rev-vdW-DF2 predicts that a 2D sheet of monoclinic hafnium zirconium sulfide HfZrS4 (C2/m) (2L) has a cleaving energy of 0.33 J m-2.